DFT results

LuNi2B2C [I4/mmm]; DFT (PBEsol); c-axis resistivity scaling figure of merit (ρ0λ): 10.03 10⁻¹⁶ Ω m²